First-principles data

With r²SCAN on HSE06 geometries, we obtain for a substitutional Ge impurity at the In site paired with a substitutional Zn impurity at the In site (Ge_In–Zn_In) in bixbyite indium sesquioxide (charge +1, spin 1/2, on the In site with 6 O at a mean 2.18 Å and the In site with 6 O at a mean 2.19 Å, about C1 symmetry, nucleus: Ge with 6 O at 1.89 to 1.98 Å, part of the defect, 5.23 Å from the atom with the most spin) (remark: a lower, rearranged state exists) a N↑ − N↓ in the atom's Voronoi cell of 0.000 electrons. With hybrid DFT (HSE06), we obtain for a substitutional Ag impurity at the Ti site (Ag_Ti) in rutile titania (charge -2, spin 1/2, about C2h symmetry, nucleus: Ti with 6 O at 1.85 to 2.00 Å, 3.58 Å from the atom with the most spin, mean of 4 alike) a N↑ − N↓ in the atom's Voronoi cell of 0.007 electrons and a d-orbital spin population in the atom's PAW sphere of 0.007 electrons.